Crystal; Space group; Case; Theory; Remark; Result
MgO; Fm-3m; Li on Mg's site next to Ti on Mg's site, charge 0, spin 1/2, about Cs symmetry, nucleus: O with 1 Ti at 1.97 Å, 4 Mg at 2.08 to 2.18 Å and 1 Li at 2.24 Å, 1.97 Å from the atom with the most spin; hybrid DFT (HSE06); -; "¹⁷O A_iso 2.98 MHz; A_dip(¹⁷O) (A∥ = A_iso + 2A_dip) -0.43 MHz; eQV_zz/h at the ¹⁷O nucleus 0.61 MHz; electric field gradient asymmetry parameter 0.08; local spin population from Voronoi analysis -0.008 electrons; PAW-sphere s spin population of the atom -0.001 electrons"
rutile GeO2; P42/mnm; Al on Ge's site next to a vacancy of O, charge 0, spin 1/2, about C2v symmetry, nucleus: O with 3 Ge at 1.87 to 1.91 Å, 1.88 Å from the atom with the most spin, mean of 2 alike; hybrid DFT (HSE06); this charge is never the stable one; "¹⁷O A_iso -24.6 MHz; A_dip(¹⁷O) (A∥ = A_iso + 2A_dip) -4.12 MHz; eQV_zz/h at the ¹⁷O nucleus 8.32 MHz; electric field gradient asymmetry parameter 0.05; local spin population from Voronoi analysis 0.026 electrons; PAW-sphere s spin population of the atom 0.003 electrons"
orthorhombic HfO2; Pca21, orthorhombic; F–Al defect pair (FO–AlHf), charge -1, spin 1/2, on the O site with 3 Hf at a mean 2.10 Å, about C1 symmetry, nucleus: O with 4 Hf at 2.10 to 2.27 Å, 2.27 Å from the atom with the most spin; hybrid DFT (HSE06); "this charge is never the stable one; the electron may be partly the host's own"; "¹⁷O A_iso -14.7 MHz; A_dip(¹⁷O) (A∥ = A_iso + 2A_dip) -6.82 MHz; eQV_zz/h at the ¹⁷O nucleus 1.11 MHz; electric field gradient asymmetry parameter 0.86; local spin population from Voronoi analysis 0.093 electrons; PAW-sphere s spin population of the atom 0.002 electrons"
rutile TiO2; P42/mnm, tetragonal; Ag replacing Ti (AgTi), charge 0, spin 1/2, about D2h symmetry, nucleus: O with 2 Ti at 1.89 to 1.90 Å and 1 Ag at 2.09 Å, 2.09 Å from the atom with the most spin, mean of 2 alike; DD-PBE0 on HSE06 geometries; this charge is never the stable one; "¹⁷O A_iso -82.4 MHz; A_dip(¹⁷O) (A∥ = A_iso + 2A_dip) -25.5 MHz; eQV_zz/h at the ¹⁷O nucleus -4.89 MHz; local spin population from Voronoi analysis 0.166 electrons"